DFT results

1. ordered MgGa$_{1.5}$Al$_{0.5}$O$_4$ (#160): r2SCAN+rVV10 theoretical widest DOS gap near the Fermi level E$_F$ 3.994 eV, theoretical HOMO-LUMO energy gap ΔE$_{HL}$ 3.994 eV
2. Rb$_2$PbSnF$_6$ (#146), point defect Cl$_\text{F}$ (next to 1 Sn), substitution level 1/24: HSE theoretical widest DOS gap near the Fermi level E$_F$ 4.721 eV, theoretical HOMO-LUMO energy gap ΔE$_{HL}$ 4.721 eV
3. monoclinic Ba$_2$TiO$_4$, point defect Ga$_\text{Ti}$, substitution level 1/4: HSE theoretical widest DOS gap near the Fermi level E$_F$ 3.299 eV, theoretical HOMO-LUMO energy gap ΔE$_{HL}$ 2.194 eV, net spin magnetisation per cell 1 μB, maximum atom-resolved spin moment 0.718 μB
4. YLuF6 (Fm-3m), neutral Y interstitial, 32-atom cell: LAK theoretical widest DOS gap near the Fermi level E$_F$ 5.347 eV, theoretical HOMO-LUMO energy gap ΔE$_{HL}$ 0.929 eV